r2SCAN+rVV10 gives the reaction HBr(g) → HBr(surface, split or whole) on initially bare Si(111), with adatoms and rest atoms (2×2), after adsorbing 3.9 HBr per nm² (1.53 nm² cell) (remark: this method missed its lab check on metals; a rebuilt layer, which a real surface needn't reach) a mean reaction energy (from zero up to this coverage) of -2.81 eV and a mean reaction energy (from 2.0 per nm² up to this coverage) of -2.65 eV.

r2SCAN+rVV10 gives the reaction H2S(g) → S(surface) + H2(g) on initially clean ZrN(100) after adsorption of 2.4 S atoms per nm² (0.84 nm² cell) (remark: not checked against measurements) a mean reaction energy (from zero up to this coverage) of -1.72 eV.